La2Pt3AuAl4 (No. 115)
functional: r2SCAN
mean La Bader volume: 21.4 Å³
mean Pt Bader volume: 32.5 Å³
mean Au Bader volume: 26.9 Å³
mean Al Bader volume: 7.8 Å³

TlVPS5 (No. 12)
functional: r2SCAN
mean Tl Bader volume: 32.2 Å³
mean V Bader volume: 9.2 Å³
mean P Bader volume: 9.7 Å³
mean S Bader volume: 29.1 Å³

Mg2Pd4InSb (No. 166)
functional: r2SCAN
mean Mg Bader volume: 5.6 Å³
mean Pd Bader volume: 21.2 Å³
mean In Bader volume: 17.5 Å³
mean Sb Bader volume: 20.9 Å³

Co2VTe3 (No. 11)
functional: r2SCAN+rVV10
mean Co Bader volume: 12.8 Å³
mean V Bader volume: 11.0 Å³
mean Te Bader volume: 32.3 Å³

BaAgScTe3 (No. 63)
functional: r2SCAN+rVV10
mean Ag Bader volume: 21.2 Å³
mean Ba Bader volume: 27.9 Å³
mean Sc Bader volume: 12.4 Å³
mean Te Bader volume: 40.1 Å³

Na3P11 (Pbcn)
functional: r2SCAN
mean Na Bader volume: 10.6 Å³
mean P Bader volume: 26.3 Å³

KEu2Cl6 (No. 162)
functional: r2SCAN+rVV10
mean K Bader volume: 21.8 Å³
mean Eu Bader volume: 18.4 Å³
mean Cl Bader volume: 37.0 Å³

C12H16N2O4S2 (No. 4)
functional: r2SCAN+rVV10
mean C Bader volume: 9.4 Å³
mean H Bader volume: 5.3 Å³
mean O Bader volume: 17.4 Å³
mean N Bader volume: 13.3 Å³
mean S Bader volume: 23.5 Å³